Computed values

PBE+D3(BJ) gives KAgN₂O₄ [Cm] (remark: doubtful) an electron effective mass of 5.71 m_e.
BLYP gives Ca₂TiSnO₆ [P4/mmm] (remark: doubtful) an electron effective mass of 1.61 m_e.
GGA-PBEsol gives a free-standing 2D crystal of W₂MoS₆ (-0.5% in-plane biaxial strain) (remark: doubtful) an electron effective mass of 0.46 m_e.
GGA-PBE predicts that PbSnTe₂ [R3̄m] (remark: doubtful) has an electron effective mass of 0.12 m_e.